orthorhombic RbLi(NH2)2 (space group Pnma) was studied in r2SCAN+rVV10, where its mh* along b equals 1.2 m_e, its hole effective mass along the c axis equals 12 m_e and its a-axis hole mass mh,a equals 24 m_e. Within r²SCAN, rhombohedral Ca-Ni-Cu compound Ca2Ni15Cu2 (space group R-3m) is found to have a total magnetic moment per atom of 0.45 μB/atom. Within r²SCAN, orthorhombic MgScO(BO3) (space group Pnma) is found to have a Bader partial charge averaged over Mg sites of 1.77 e, a Bader partial charge averaged over Sc sites of 2.10 e, a Bader partial charge averaged over B sites of 2.41 e and a Bader partial charge averaged over O sites of -1.57 e. Sc(SeO3)Br (space group Pnma) was studied in r²SCAN, where its Br-site Vzz equals 13.6 ×10²¹ V/m², its EFG asymmetry (Br) equals 0.20, its magnitude of CQ(Br) equals 102 MHz and its highest NQR transition frequency for Br equals 51.1 MHz. Within r2SCAN+U, triclinic Na2CoU2(C2O4)6·4H2O (space group P-1) is found to have a n(H 1s) per atom summed over filled states of 0.4, an occupied H 1s band center relative to the valence band maximum of -8.07 eV, a n(C 2p) per atom summed over filled states of 1.9, an occupied C 2p band center relative to the valence band maximum of -7.31 eV, a n(O 2p) per atom summed over filled states of 4.7 and an occupied O 2p band center relative to the valence band maximum of -4.36 eV. Within r²SCAN, hexagonal Tb-Ni-Pb compound Tb5NiPb3 (space group P6_3/mcm) is found to have a CIE 1976 lightness of 73, a CIE a* of 2, a yellowness (b*) of -6 and a C* (CIELAB color) of 6. Within r²SCAN, orthorhombic magnesium iridium boride Mg6Ir11B5 (space group Pmm2) is found to have a nearest-neighbour Ir–B distance of 2.12 Å, a minimum Mg–Mg interatomic distance of 2.65 Å and a nearest-neighbour Mg–Ir distance of 2.66 Å. Within r2SCAN+U, monoclinic iron vanadium oxide FeVO4 (space group C2/m) is found to have a mh* along b of 1.4 m_e, an effective hole mass along a direction 2° from the a axis of 3.8 m_e and a hole effective mass mh* at 2° from the (001) normal of 30 m_e. hexagonal zirconium vanadium phosphide ZrV6P4 (space group P-6m2) was studied in r²SCAN, where its mean atoms-in-molecules (AIM) basin volume for Zr equals 13.9 Å³, its mean atoms-in-molecules (AIM) basin volume for V equals 10.5 Å³ and its mean atoms-in-molecules (AIM) basin volume for P equals 18.2 Å³. Within r²SCAN, YPt4In (space group F-43m) is found to have a formation energy from the elements of -0.87 eV per atom. triclinic LaTiO2N (space group P1) was studied in r2SCAN shifted to the HSE06 gap, where its long-wavelength index of refraction equals 2.66, its high-frequency relative permittivity equals 7.07, its real refractive index (589 nm) equals 3.08, its zero-frequency electronic birefringence Δn(0) equals 0.160, its 589 nm birefringence equals 0.376 and its direct absorption onset at α = 1 μm⁻¹ equals 2.07 eV. Within r²SCAN, hexagonal lithium tantalum oxide LiTaO2 (space group P6_3/mmc) is found to have a hull distance of 0.0 meV per atom, a crystal binding energy relative to isolated atoms of 6.39 eV per atom, a crystallographic density Dx of 9.63 g/cm^3 and a formation enthalpy with spin-orbit coupling of -2.580 eV per atom.